Crystal; System; Theory; ¹⁴N principal hyperfine coupling constant (smallest in magnitude) [MHz]; ¹⁴N HFC principal value A_ii (second largest in magnitude) [MHz]; Largest-magnitude principal component of the nitrogen-14 hyperfine interaction [MHz]; Core-polarization contribution to the ¹⁴N isotropic hyperfine coupling constant [MHz]
AlN (aluminum nitride); Mn_Al, charge -1, spin 5/2, about C3v symmetry, nucleus: N with 4 Al at 1.89 to 1.90 Å, 3.09 Å from the atom with the most spin; DFT-HSE06; 0.61; 0.61; 1.48; -0.10
GaN (gallium(III) nitride); Os_Ga, charge +3, spin 1, about C3v symmetry, nucleus: N with 1 Os at 1.88 Å and 3 Ga at 2.08 Å, 1.88 Å from the atom with the most spin; DFT-HSE06; 3.82; 3.82; -4.22; -4.10